Computed values

| crystal | symmetry | functional | volume [Å³ per atom] |
|---|---|---|---|
| Bi2CoSc4Zr2 | #38 | DFT-PBEsol | 21.5 |
| Al3B2P4As | Cm | PET-MAD-S 1.6 (machine-learned potential) | 17.0 |
| Al2Ge3NiRu4 | #8 | PET-OMat-S (machine-learned potential) | 13.5 |
| SrPd2Sb | Pnma | PET-OMat-S (machine-learned potential) | 23.1 |
| HfSe3 | #11 | r2SCAN+D3(BJ) | 23.6 |
| Al8CoCu5Ni2 | #38 | DFT-PBEsol | 12.3 |
| Ru2Al3Ga | C2 | PET-OMat-S+D3(BJ) (machine-learned potential) | 13.7 |
| Hg2In3Li3S7Se | #1 | DFT-PBEsol | 23.5 |
| WRhNi2 | P4/mmm | DFT-PBEsol | 12.4 |
| Mg3Zn3S5Se | P1 | DFT-r2SCAN | 21.6 |
| BGaN2 | #156 | DFT (LDA) | 8.4 |
| Po3Ra2Sr | #164 | PET-MAD-S 1.6 (machine-learned potential) | 46.0 |